{"compound": "CaIn2Ir4Sn4", "system": "(001)-oriented film, ≈14-Å-thick layer with the outermost Sn substituted by Ge, indices in the ordered crystal's lattice basis", "method": "hybrid DFT (HSE06)", "work function [eV]": 4.95}
{"compound": "Y5AuCu4", "space_group": "P4/mmm", "system": "(101) surface plane, 10.2 Å slab", "method": "DFT (PBEsol)", "E_surf [J m⁻²]": 1.47}
{"compound": "FePt4", "space_group": "I4/m", "system": "(110) surface plane, 8.7 Å slab", "method": "hybrid DFT (HSE06)", "electronic density of states near the Fermi level (within about 0.2 eV) [states/eV per atom]": 0.433, "spin polarization near the Fermi level [%]": -47.12, "maximum spin magnetic moment on a single atom [μB]": 3.787}
{"compound": "HfNb3C2N2", "space_group": "Cm", "system": "neutral C_N center (next to 2 Hf and 4 Nb), 32-site supercell, all Δμ = 0 relative to the elemental phases", "method": "PET-OMat-S (machine-learned potential)", "E_f [eV]": 1.51}